Calculated properties

r2SCAN with HSE06 band edges run on YSnF7 (space group #14) (remark: only lower bounds) finished: p-type doping limit above the VBM = 0.47 eV, n-type Fermi-level limit below the conduction band edge = 1.30 eV
r2SCAN+rVV10 with HSE06 band edges run on β-GaS (space group P63/mmc) finished: p-type doping limit above the VBM = -0.12 eV, n-type Fermi-level limit below the conduction band edge = -0.39 eV
r2SCAN+rVV10 with HSE06 band edges run on Pb(OH)Cl (space group C2/m) finished: p-type doping limit above the VBM = 0.79 eV
r2SCAN with HSE06 band edges run on Bi12SnO20 (space group #197) finished: p-type doping limit above the VBM = 1.51 eV, n-type Fermi-level limit below the conduction band edge = 0.95 eV
r2SCAN+rVV10 with HSE06 band edges run on Tl2SiS3 (space group #2) finished: p-type doping limit above the VBM = -0.03 eV
r2SCAN+rVV10 with HSE06 band edges run on Sr2MgBiSb (space group #36) finished: p-type doping limit above the VBM = 0.07 eV, n-type Fermi-level limit below the conduction band edge = -0.28 eV
r2SCAN with HSE06 band edges run on AgCuAl2O4 (space group P-6m2) (remark: only lower bounds) finished: p-type doping limit above the VBM = -1.54 eV, n-type Fermi-level limit below the conduction band edge = 1.05 eV
r2SCAN with HSE06 band edges run on OsSbSe (space group #14) finished: p-type doping limit above the VBM = -0.15 eV, n-type Fermi-level limit below the conduction band edge = 0.28 eV
r2SCAN+rVV10 with HSE06 band edges run on CdZnSe2 (space group #122) finished: p-type doping limit above the VBM = -0.34 eV, n-type Fermi-level limit below the conduction band edge = -0.50 eV
r2SCAN with HSE06 band edges run on sanbornite (barium disilicate) (remark: only lower bounds) finished: p-type doping limit above the VBM = 1.09 eV
r2SCAN with HSE06 band edges run on gamma-dimagnesium silicate (remark: only lower bounds) finished: p-type doping limit above the VBM = 0.97 eV
r2SCAN with HSE06 band edges run on La2Si2O7 (space group C2/m) finished: p-type doping limit above the VBM = 1.73 eV